Computed values

GGA-PBEsol run on monoclinic Co3 Ni2 O8 (C2/m, monoclinic) finished: DOS within ~0.4 eV of EF = 0.620 states/eV per atom, spin polarization around the Fermi energy = -6.47 %, max. atomic spin moment ms = 1.081 μB
HSE run on BaIrO3 (C2/c), K substituting for Ba (10-fold site), 1 in 6 finished: DOS within ~0.4 eV of EF = 0.421 states/eV per atom
vdW-DF-cx run on W4CoCuAl10 (P4/mmm), Re substituting for W (next to 8 Al and 4 Cu), 25% Re finished: DOS within ~0.4 eV of EF = 0.426 states/eV per atom, spin polarization around the Fermi energy = -21.53 %, total spin moment per cell = 1.695 μB, max. atomic spin moment ms = 1.086 μB
r²SCAN-L run on orthorhombic Hf2 Ni1 Si3 (Fmmm, orthorhombic), neutral Ni-site vacancy (V_Ni), 36-site supercell finished: DOS within ~0.4 eV of EF = 0.272 states/eV per atom
optB88-vdW run on tetragonal Nb1 Sb1 Si1 (P4/nmm, tetragonal), Bi at the Sb position (Bi_Sb), 1-in-8 replacement finished: DOS within ~0.4 eV of EF = 0.242 states/eV per atom
r²SCAN+SOC run on tetragonal Al1 Ga6 Y1 (P4/mmm, tetragonal) finished: DOS within ~0.4 eV of EF = 0.367 states/eV per atom
HSE run on tetragonal Ru5 V4 Zr1 (P4/mmm, tetragonal), neutral H in an interstitial position (H_i), 40-site supercell finished: DOS within ~0.4 eV of EF = 0.741 states/eV per atom
BLYP run on monoclinic B4 Co2 Fe1 Ni1 (Pm, monoclinic), C at the B position (C_B) (site 3 of 4), 1-in-16 replacement finished: DOS within ~0.4 eV of EF = 0.408 states/eV per atom
GGA-PBEsol run on rhombohedral Mn5Al8 finished: DOS within ~0.4 eV of EF = 0.689 states/eV per atom
rVV10 run on monoclinic S4 Se4 V1 W3 (Cm, monoclinic), neutral S-on-Se antisite defect (S_Se) (site 4 of 4), 24-site supercell finished: DOS within ~0.4 eV of EF = 0.333 states/eV per atom
r²SCAN run on tetragonal Co1 Ru3 Ta1 Ti3 (P4mm, tetragonal), neutral Ti-site vacancy (V_Ti) (site 3 of 3), 32-site supercell finished: DOS within ~0.4 eV of EF = 0.454 states/eV per atom, spin polarization around the Fermi energy = 35.02 %, total spin moment per cell = 5.582 μB, max. atomic spin moment ms = 1.570 μB
GGA-PBEsol run on BaSr3Ag4As2Sb2 (Cm) finished: DOS within ~0.4 eV of EF = 0.139 states/eV per atom, enthalpy of mixing ΔH_mix from the P-6m2 end members Ba2Ag2AsSb and Sr2Ag2AsSb = 2.645 meV atom⁻¹
r²SCAN+SOC run on L10 VRh finished: DOS within ~0.4 eV of EF = 1.045 states/eV per atom
HISS run on tetragonal Pt5 Sb1 Sn1 (P4/mmm, tetragonal), In at the Sb position (In_Sb), 1-in-4 replacement finished: DOS within ~0.4 eV of EF = 0.226 states/eV per atom
HSE run on orthorhombic Cu2 O3 Sr1 (Cmmm, orthorhombic), Ag at the Cu position (Ag_Cu), 1-in-12 replacement finished: DOS within ~0.4 eV of EF = 0.227 states/eV per atom
r²SCAN+rVV10 run on MoNiB2 (Pnma), neutral Ni vacancy, 32-atom cell finished: DOS within ~0.4 eV of EF = 0.282 states/eV per atom
r²SCAN+D4 run on Sr2Cu3O5 (Cmmm), In substituting for Cu (site 1 of 2), 1 in 12 finished: DOS within ~0.4 eV of EF = 0.202 states/eV per atom
r²SCAN+SOC run on trigonal Al2 Hf1 Pd3 (P-3m1, trigonal) finished: DOS within ~0.4 eV of EF = 0.428 states/eV per atom
HISS run on rhombohedral Au1 In8 Pd6 (R-3, rhombohedral), neutral Pd-site vacancy (V_Pd), 30-site supercell finished: DOS within ~0.4 eV of EF = 0.316 states/eV per atom
vdW-DF run on tetragonal Al2 Co4 Nb1 Ti1 (P-4m2, tetragonal), Zr at the Ti position (Zr_Ti), 1-in-4 replacement finished: DOS within ~0.4 eV of EF = 0.860 states/eV per atom
SG4 run on orthorhombic C1 Hf1 Ti2 (Cmmm, orthorhombic), neutral O in an interstitial position (O_i), 36-site supercell finished: DOS within ~0.4 eV of EF = 0.786 states/eV per atom
HSE run on Ti4GaC2S (P-6m2), Ge substituting for Ga, 1 in 4 finished: DOS within ~0.4 eV of EF = 0.222 states/eV per atom
LDA run on hexagonal C2 In1 S1 Zr4 (P-6m2, hexagonal), neutral native C interstitial (C_i), 32-site supercell (remark: doubtful: the average over energy may be far from the value at the Fermi level itself, and can even change the other way) finished: DOS within ~0.4 eV of EF = 0.341 states/eV per atom
HSE run on orthorhombic Ca2 Co1 N2 Ni1 (Pmmm, orthorhombic), Os at the Co position (Os_Co), 1-in-4 replacement (remark: doubtful: the cell isn't fully relaxed) finished: DOS within ~0.4 eV of EF = 0.102 states/eV per atom, spin polarization around the Fermi energy = -97.72 %, total spin moment per cell = 9 μB, max. atomic spin moment ms = 1.906 μB